DFT results

## PbCs2F5 [Immm, No. 71]
DFT-r2SCAN results
number of 2p electrons per fluorine atom in filled states: 5.7
occupied F 2p band centre relative to E_F: -3.64 eV

## FeCrAs [P-62m, No. 189]
DFT-r2SCAN results
number of 4p electrons per arsenic atom in filled states: 4.1
occupied As 4p band centre relative to E_F: -4.50 eV